First-principles data

With optB88-vdW//rev-vdW-DF2, we obtain for CCCHCHCC* dissociation into CCHCHCC* and C* on Mo(111) (remark: not checked against measurements) a surface reaction energy ΔE, each adsorbate in its own cell of 0.61 eV. With rev-vdW-DF2//r²SCAN+rVV10, we obtain for the reaction [C5H5N]* + Ru(PhEt)(Et-chd) → [C5H5N]Ru(PhEt)* + Et-chd (Ru(PhEt)(Et-chd) = (1-ethyl-1,4-cyclohexadiene)(ethylbenzene)ruthenium) at a full inhibitor layer of pyridine (bound by pyridine → pyridine*; 2.5 per nm²), less one molecule per cell, on bare Ru(0001) (1.57 nm² cell) (remark: not checked against measurements) a reaction energy including product desorption, relative to the separated reactants of -1.20 eV.